First-principles data

spinel CoFe2O4 (Fd-3m)
functional: GGA-PBE
D_calc: 5.39 g/cm^3
energy above the lowest-energy combination of other phases: 71 meV/atom
atomisation energy per atom: 5.01 eV atom⁻¹
density of states at the Fermi level: 0.88 per eV per atom
expt.: density 5.29 g/cm³ (spinel, X-ray density)

Zr₈Mo₄O₁₅(O₂)(PO₄)₈ (P1, No. 1)
functional: HSE
calculated energy band gap: 4.72 eV

CuPdO₂ (I4₁22, No. 98)
functional: r²SCAN
magnetization M: 0.00 μB per atom

Cs3Ag2Cd3F12 (P1)
functional: GGA-PBE
maximum local magnetic moment: 0.50 Bohr magnetons
magnetization: 0.00 T
energy change from FM to the most stable non-FM ordering: -5 meV per magnetic atom

Tl₂Ag₃InTe₄ (P2₁/m, No. 11)
functional: r²SCAN+rVV10
V/N: 30.2 Å3/atom

Pb₂MnHfO₆ (R3, No. 146)
functional: r²SCAN
formation energy from the elements: -2.22 eV atom⁻¹

RbIrTe₂ (R3̄m, No. 166)
functional: r²SCAN
D_calc: 7.50 g/cm^3
energy above the lowest-energy combination of other phases: 29 meV/atom
atomisation energy per atom: 3.72 eV atom⁻¹

KHCO₃ (P1̄, No. 2), start: r²SCAN
functional: G0W0 from r²SCAN
lowest direct QP gap from one-shot GW starting from r2SCAN: 9.26 eV
E_g,dir − E_g (G0W0 on r2SCAN): 0.26 eV

SbPO₄ (P2₁/m, No. 11)
functional: HSE
calculated direct gap E_g^dir: 5.97 eV
D_calc: 4.10 g/cm^3
expt.: density 4.45 g/cm³ (X-ray density)

(PH₄)(PF₃)₂(PO₂F₂) (P2, No. 3)
functional: r²SCAN+rVV10
V/N: 15.0 Å3/atom

Cs₂Au₂Sn (I4̄2d, No. 122)
functional: HSE
calculated energy band gap: 0.87 eV

KInS2 (R-3m)
functional: HSE
calculated direct gap E_g^dir: 3.20 eV

YbLu₂F₈ (Cm, No. 8)
functional: HSE
calculated direct gap E_g^dir: 3.24 eV

Tl₂SiBr₆ (Fm3̄m, No. 225)
functional: GGA-PBE
V/N: 31.8 Å3/atom

Na₂CdSiS₄ (Pmn2₁, No. 31)
functional: HSE
magnetization M: 0.00 μB per atom

PdIn₂Se₄ (C2/m, No. 12)
functional: r²SCAN+rVV10
D_calc: 5.96 g/cm^3
energy above the lowest-energy combination of other phases: 75 meV/atom
atomisation energy per atom: 3.45 eV atom⁻¹